Calculated properties

When NiSeS5F2 in P1 is calculated with HSE06 (remark: doubtful: it includes the strain energy of another functional's geometry), the mixing energy relative to NiS6F2 and NiSe6F2 in the P-1 structure is -0.061 meV per atom.